When Cd substituting for In (site 1 of 2) in In2Al4N5As [P3m1] (1 in 6) is calculated with r2SCAN, the substitution energy is 0.44 eV.
When a ZrPd2Sb(10-10) slab [P63/mmc] (3.8 Å slab) is calculated with HSE06, the work function is 3.85 eV.
When Rb_i (q = 0) in Rb3PoH [R-3m] (calculated in a cell of 35 atoms) is calculated with r2SCAN, the largest shift of a host atom is 0.798 Å.
We ran PBEsol on a slab model of the (100) surface of Sr6MgAg (approximately 9 Å in thickness, {110}-oriented in the parent tetragonal frame, cadmium in place of the outermost magnesium) and found that its mean distance to the nearest neighbour is 3.525 Å, its height between the outermost atoms is 5.875 Å and its distance from a replaced site to the nearest atom of the rest of the film is 3.326 Å.